Calculated properties

When MnFeNi4Pt2 [P-4m2] is calculated with PBE, the a is 3.699 Å, the c-axis lattice parameter is 7.398 Å, the calculated density is 12.07 g/cm^3 and the mean nearest-neighbour distance is 2.598 Å.

We ran revPBE on RePdAgIn [F-43m] and found that its formation energy per atom is 0.5 eV atom⁻¹.